Calculated properties

We ran r2SCAN+rVV10 shifted to the HSE06 gap on C18H34MnN4O14 (P-1) and found that its onset of direct absorption at 1 per μm is 5.12 eV, its calculated onset above band gap is 1.64 eV, its onset of direct absorption at 10 per μm is 5.18 eV, its direct absorption at 589 nm is 0.00 per μm and its efficiency of an ideal solar cell 0.5 μm thick by direct absorption is 0.1 %. When triclinic C14H24CuN2O10S4 (P-1) is calculated with DFT-HSE06, the calculated least direct gap is 4.30 eV.